First-principles data

r2SCAN+U predicts that monoclinic LiMn2P2O8 (C2) has a calculated E_g (direct) of 0.77 eV. r2SCAN+rVV10 gives triclinic InTeF7 (P1) a total magnetic moment per atom of 0.00 μ_B/atom. r2SCAN+rVV10 predicts that monoclinic HgRb2S2 (C2/m) has a total magnetic moment per atom of 0.00 μ_B/atom. r²SCAN predicts that CaMnGe (P4/nmm) has a degree of spin polarisation of a current flowing in the best direction of 0.0 %, a largest altermagnetic splitting between spin-up and spin-down bands of 0.00 eV and an avg. altermagnetic splitting ΔE_avg of 0.000 eV. r²SCAN predicts that cubic Cr4FeS8 (F-43m) has a ΔH_f of -0.88 eV atom⁻¹. PBEsol gives orthorhombic CoNpB4 (Pbam) a PBEsol orientation-averaged coefficient of linear thermal expansion α at 300 K in the full quasiharmonic approximation of 6.2 ppm/K and a fraction of the positive contribution to thermal expansion canceled by modes with negative Grüneisen parameters at 300 K (PBEsol) of 0.0 %. a study of an altermagnet's splitting in HSE06 (with r2SCAN+rVV10's k-mesh correction) predicts that Co(OH)F (Pmn21) has a HSE06 mean altermagnetic band splitting of 0.028 eV. r2SCAN+U gives Fe2Cr3O12 (Pbcn) (element: Li) a mean potential for lithium intercalation of 3.36 V and a theoretical specific capacity for lithium insertion of 29 mAh/g. r²SCAN gives LiCrTaO4 (Imma) a cell volume per atom of 11.8 Å³/atom. PBE0 gives trigonal Rb2CsF6 (P-3m1) a ΔH_f of -1.82 eV atom⁻¹. r²SCAN predicts that trigonal potassium hexafluoropalladate(IV) (P-3m1) has a density ρ of 3.81 g/cm3, an energy above the lowest-energy combination of other phases of -116 meV atom⁻¹ and a cohesive energy of 3.57 eV atom⁻¹. r²SCAN gives Ba2Cu3O6 (Pmmm) a largest atomic magnetic moment of 0.26 Bohr magnetons, a J_s of 0.07 T, an abs((N_↑ − N_↓)/(N_↑ + N_↓)) at E_F of 99 % and an energy by which FM order is favored over the best competing order of 2 meV per magnetic atom.